Simulation summary

## tetragonal NbP (I4₁md), isolated 0.67 nm thick (100) slab, 4 monolayers
PBEsol on rescaled r²SCAN geometries results
remark: not checked against measurements
excess energy over the bulk crystal (0 K): 0.845 eV/atom
excess energy per nominal surface area (0 K): 2.87 J/m²

## Ru (P63/mmc), free-standing 0.64 nm diameter [0001] nanowire, 10 atoms per repeat
RPBE on rescaled r²SCAN geometries results
remark: not checked against measurements
excess energy over the bulk crystal (0 K): 1.658 eV/atom
excess energy per nominal surface area (0 K): 3.06 J/m²

## WC (P-6m2), free-standing 1.19 nm diameter [10-10] nanowire, 54 atoms per repeat, as W27C27
PBEsol on rescaled r²SCAN geometries results
remark: not checked against measurements
excess energy over the bulk crystal (0 K): 1.011 eV/atom
excess energy per nominal surface area (0 K): 4.66 J/m²

## cubic TiN (Fm3̄m), isolated 0.75 nm thick (110) slab, 5 monolayers
PBEsol on rescaled r²SCAN geometries results
remark: not checked against measurements
excess energy over the bulk crystal (0 K): 0.476 eV/atom
excess energy per nominal surface area (0 K): 3.05 J/m²

## cubic Cu (Fm3̄m), isolated 4.95 nm thick (111) slab, 24 monolayers
RPBE on rescaled r²SCAN geometries results
remark: not checked against measurements
excess energy over the bulk crystal (0 K): 0.033 eV/atom
excess energy per nominal surface area (0 K): 1.09 J/m²

## cubic CoSi₂ (Fm3̄m), isolated 3.07 nm thick (111) slab, 30-atomic-layer slab, Si-terminated on both sides, unrelaxed spacing of 0.77 Å to the subsurface Co layer
DFT-r2SCAN results
remark: not checked against measurements
excess energy over the bulk crystal (0 K): 0.086 eV/atom
excess energy per nominal surface area (0 K): 1.69 J/m²

## hexagonal MoP (P6̄m2), isolated 1.11 nm thick (0001) slab, 7 atomic planes thick, molybdenum outermost on each side
DFT-r2SCAN results
remark: not checked against measurements
excess energy over the bulk crystal (0 K, surplus atoms referred to Mo metal): 0.543 eV/atom
excess energy per nominal surface area (0 K, surplus atoms referred to Mo metal): 3.36 J/m²

## cubic Pt (Fm3̄m), isolated 0.45 nm thick (111) slab, 2 monolayers
DFT-PBEsol results
remark: not checked against measurements
excess energy over the bulk crystal (0 K): 0.790 eV/atom
excess energy per nominal surface area (0 K): 1.91 J/m²

## cubic IrAl (Pm3̄m), isolated [110] nanowire with a diameter of 0.8 nm, made, 16 atoms/cell, cell formula Al₈Ir₈
RPBE on rescaled r²SCAN geometries results
remark: not checked against measurements
excess energy over the bulk crystal (0 K): 1.014 eV/atom
excess energy per nominal surface area (0 K): 2.37 J/m²

## Al3Sc (Pm-3m), free-standing 1.89 nm thick (111) film, 8 atomic layers
DFT-r2SCAN results
remark: not checked against measurements
excess energy over the bulk crystal (0 K): 0.153 eV/atom
excess energy per nominal surface area (0 K): 1.35 J/m²

## tetragonal TaAs (I4₁md), isolated 0.69 nm thick (100) slab, 4 monolayers
PBEsol on rescaled r²SCAN geometries results
remark: not checked against measurements
excess energy over the bulk crystal (0 K): 0.775 eV/atom
excess energy per nominal surface area (0 K): 2.49 J/m²

## hexagonal TaN (P6̄m2), isolated [0001] nanowire with a diameter of 1.07 nm, made, 24 atoms/cell, cell formula Ta₁₂N₁₂
RPBE on rescaled r²SCAN geometries results
remark: not checked against measurements
excess energy over the bulk crystal (0 K): 0.597 eV/atom
excess energy per nominal surface area (0 K): 2.33 J/m²

## cubic NiAl (Pm3̄m), isolated [111] nanowire with a diameter of 0.42 nm, made, 6 atoms/cell, cell formula Al₃Ni₃
RPBE on rescaled r²SCAN geometries results
remark: not checked against measurements
excess energy over the bulk crystal (0 K): 1.304 eV/atom
excess energy per nominal surface area (0 K): 1.83 J/m²

## orthorhombic NiSi (Pnma), isolated 0.77 nm thick (100) slab, 12-atomic-layer slab, Si-terminated on both sides, unrelaxed spacing of 0.87 Å to the subsurface Ni layer
RPBE on rescaled r²SCAN geometries results
remark: not checked against measurements
excess energy over the bulk crystal (0 K): 0.372 eV/atom
excess energy per nominal surface area (0 K): 1.87 J/m²

## cubic PtAl (P2₁3), isolated [111] nanowire with a diameter of 1.09 nm, made, 54 atoms/cell, cell formula Al₂₇Pt₂₇
RPBE on rescaled r²SCAN geometries results
remark: not checked against measurements; partly reconstructed from the ideal cut
excess energy over the bulk crystal (0 K): 0.582 eV/atom
excess energy per nominal surface area (0 K): 1.70 J/m²

## cubic Au (Fm3̄m), isolated [100] nanowire with a diameter of 0.87 nm, made, 14 atoms/cell
DFT-r2SCAN results
remark: not checked against measurements; partly reconstructed from the ideal cut
excess energy over the bulk crystal (0 K): 0.592 eV/atom
excess energy per nominal surface area (0 K): 1.18 J/m²